First-principles data

AuCuRuV (Pmmm)
functional: PBEsol
bulk modulus: 220 GPa